* P_C–H complex near the SiO2/4H-SiC(11-20) interface, depth 2.1 Å in 4H-SiC, interface 1: HISS (remark: one site in one model; a metastable level in HSE06; its depth differs with its charge; the same calculation in HSE06 missed its lab check) transition level above valence band of 4H-SiC (+1/0) 1.14 eV